DD-PBE0 on HSE06 geometries run on wurtzite AlN, pair made of a native N interstitial and Al-site Hf (N(i)–Hf(Al)), charge +1, spin 1/2, about C1 symmetry, nucleus: Al with 4 N at 1.85 to 1.87 Å, 2.75 Å from the atom with the most spin finished: ²⁷Al nuclear quadrupole coupling constant (NQCC) = 8.30 MHz, atomic spin population (Voronoi partitioning) = 0.026 electrons